Simulation summary

formula; symmetry; case; functional; remark; formation energy [eV]
Co1 Ru1 Ta1 Zn1; #216; neutral V_Ru defect, vs. pure elements, 32 atoms/cell; PBEsol; -; 1.71
CuAl7; P1; neutral Cu vacancy, 32-atom cell, Cu-rich; r2SCAN; -; 0.89
Mn3 O8 Te1; #3; neutral Li_i defect, vs. pure elements, 24 atoms/cell; r2SCAN+rVV10; doubtful: it includes the strain energy of another functional's geometry; -2.42
Au2 Cu1 Te4; #12; neutral V_Cu defect, vs. pure elements, 28 atoms/cell; PBEsol; -; -0.33
C5 Ta3 Ti1 V1; #160; neutral v_Ta defect (site 2 of 3), vs. pure elements, 40 atoms/cell; optB86b-vdW; doubtful: it includes the strain energy of another functional's geometry; 5.79
Hg2 S1 Se1; #122; neutral V_S defect, vs. pure elements, 32 atoms/cell; vdW-DF2; doubtful: it includes the strain energy of another functional's geometry; -0.20
Cu2 O8 Ti3; #12; neutral V_Ti defect (site 2 of 2), vs. pure elements, 26 atoms/cell; HSE06; "not the ground state; doubtful: it includes the strain energy of another functional's geometry"; 16.05
TiNi9Sb2; P4/mmm; neutral Sb-on-Ti antisite, 48-atom cell, from the pure elements; MACE-MPA-0 (machine-learned potential); -; 1.46